Crystal; Space group; Theory; Remark; Highest optical phonon frequency at Γ [1/cm]
H9Li5Pt2; I4/mcm, #140; r²SCAN; without LO-TO splitting; 2123
NaErO2; C2/c; r²SCAN; without LO-TO splitting; 568
TlZnAsO4; P21; r²SCAN; without LO-TO splitting; 867
AgCN4H4; P-1; r²SCAN+rVV10; without LO-TO splitting; 3467